Q: What does PET-MAD-S 1.6 (machine-learned potential) give for Mg2SeTe in R-3m?
A: The frequency of the lowest Γ-point optical mode (negative values denote imaginary frequencies) is 81.24 cm-1.

Q: What does r2SCAN+D4 give for AlSbO4 in P3_121?
A: The frequency of the lowest Γ-point optical mode (negative values denote imaginary frequencies) is 29.82 cm-1, the mean high-frequency relative permittivity is 2.854, the long-wavelength refractive index n∞ averaged over polarisation directions is 1.689 and the ne − no is 0.020.

Task: estimate the PET-MAD-S 1.6 (machine-learned potential) result for Ba2CaScSb2 in P-4m2.
Answer: frequency of the lowest Γ-point optical mode (negative values denote imaginary frequencies) 59.68 cm-1

Task: estimate the DFT (LDA) result for WCo2Al3 in P4/mmm.
Answer: frequency of the lowest Γ-point optical mode (negative values denote imaginary frequencies) 98.75 cm-1

Task: estimate the DFT-PBEsol result for RbLiGeF6 in P312.
Answer: frequency of the lowest Γ-point optical mode (negative values denote imaginary frequencies) 64.49 cm-1, mean high-frequency relative permittivity 1.938, long-wavelength refractive index n∞ averaged over polarisation directions 1.392 and ne − no -0.005

Task: estimate the DFT-r2SCAN result for Rb2ScCl5 in P4/mmm (fixed Cs2ScCl5 cell).
Answer: frequency of the lowest Γ-point optical mode (negative values denote imaginary frequencies) 16.58 cm-1, mean high-frequency relative permittivity 2.385, long-wavelength refractive index n∞ averaged over polarisation directions 1.544 and ne − no 0.044

Q: What does SevenNet-l3i5 (machine-learned potential) give for Hf2Zr3Rh in R-3m?
A: The frequency of the lowest Γ-point optical mode (negative values denote imaginary frequencies) is -61.28 cm-1.

Task: estimate the DFT-r2SCAN result for Mn2SnNi9 in P-3m1.
Answer: frequency of the lowest Γ-point optical mode (negative values denote imaginary frequencies) 104.1 cm-1

Q: What does SevenNet-l3i5 (machine-learned potential) give for Zr2Cr3Ir in R-3m (fixed Zr2V3Ir cell)?
A: The frequency of the lowest Γ-point optical mode (negative values denote imaginary frequencies) is 73.95 cm-1.

Task: estimate the PET-MAD-S 1.6+D3(BJ) (machine-learned potential) result for In5NP2As2 in R3m (at 2 GPa).
Answer: frequency of the lowest Γ-point optical mode (negative values denote imaginary frequencies) 30.82 cm-1

Task: estimate the DFT-PBEsol result for elpasolite-type Cs2AgInF6.
Answer: frequency of the lowest Γ-point optical mode (negative values denote imaginary frequencies) 56.70 cm-1

Task: estimate the DFT-HSE06 result for Mg2ScSn in P4/mmm (at 2 GPa).
Answer: frequency of the lowest Γ-point optical mode (negative values denote imaginary frequencies) 150.9 cm-1

Q: What does DFT-PBEsol give for WFe3 in Pm-3m?
A: The frequency of the lowest Γ-point optical mode (negative values denote imaginary frequencies) is 170.3 cm-1.

Q: What does r2SCAN+D3(BJ) give for Bi3SbS4Br4 in P1?
A: The frequency of the lowest Γ-point optical mode (negative values denote imaginary frequencies) is 36.84 cm-1.

Task: estimate the AM05 result for CsNO2 in Imm2.
Answer: frequency of the lowest Γ-point optical mode (negative values denote imaginary frequencies) 64.37 cm-1

Q: What does PET-OMAD-S+D3(BJ) (machine-learned potential) give for W3MoS4Te4 in P3m1 ((0001) in-plane biaxial strain of -2%)?
A: The frequency of the lowest Γ-point optical mode (negative values denote imaginary frequencies) is 20.75 cm-1.